MnPt3Ni4 [P4/mmm], +1% biaxial strain in the (001) plane by r2SCAN (remark: not the ground state; doubtful) -> volume 13.0 Å³ per atom
InAl2As3 [Imm2], -1% uniaxial strain along [001] by SevenNet-0 (machine-learned potential) -> energy relative to the unstrained cell 0.390 meV/atom, uniaxial stress, positive in tension -0.490 GPa
VSi2 (vanadium disilicide) [I4/mmm] by PBEsol+DMFT -> largest lasting moment of a d shell in the paramagnet 0.164 μB, largest instantaneous moment of a d shell 1.831 μB, mass enhancement of the quasiparticles 1.186
Bi2Te3 (bismuth telluride) [Fdd2], +2% biaxial strain in the (100) plane, other dimensions held by HSE06 -> calculated smallest direct gap 0.876 eV [measured: unstrained Bi2Te3 (R-3m): smallest direct gap = 0.18 eV]